Simulation summary

When Ti5Ru3 in P4/mmm is calculated with AM05, the calculated bandgap is 0.0 eV.
We ran HSE06 hybrid DFT on Ge₅C₃ in No. 8 (-1% biaxial strain in the (001) plane) and found that its calculated bandgap is 0.0 eV.
When SiGe3S4Se4 in Imm2 is calculated with r2SCAN+D3(BJ), the calculated bandgap is 1.5 eV.
When scheelite-type BaMoO4 in I41/a (-1.5% biaxial strain in the (001) plane) is calculated with revTPSS, the calculated bandgap is 4.3 eV. In experiments on unstrained BaMoO4 (scheelite, I41/a), the optical gap is 4.3 eV (powder, solid-state synthesis at 900 C, crystallite size 154 nm, UV-Vis absorption).
We ran HSE06 hybrid DFT on LiYPdSi in No. 216 and found that its calculated bandgap is 0.7 eV.
We ran HSE06 hybrid DFT on fluorite-type CoSi₂ in No. 225 (+1% biaxial strain in the (001) plane) and found that its calculated bandgap is 0.0 eV.
We ran rVV10 on Ti₂HgCl₄ in No. 12 and found that its calculated bandgap is 0.2 eV.
When NbWMo₄ in No. 156 is calculated with r2SCAN meta-GGA, the calculated bandgap is 0.0 eV.
We ran r2SCAN meta-GGA on Ga₂BiSbO₈ in No. 65 and found that its calculated bandgap is 0.6 eV.
We ran PBEsol+DMFT on Ta2NbWC3 in R3m and found that its calculated bandgap is 0.0 eV.
We ran HSE06+D3(BJ) on LuHI in R-3m and found that its calculated bandgap is 0.0 eV.
When Zn₂Cd₂SSe₂Te in No. 38 is calculated with HSE06 hybrid DFT, the calculated bandgap is 1.4 eV.